First-principles data

DFT (PBEsol) predicts that a neutral Zn-on-P antisite defect in orthorhombic AsCaPSrZn [Cmc21] (30-site supercell) (remark: doubtful: the result may have an error that comes from the set-up or the analysis) has a maximum local spin moment of 0.129 μB.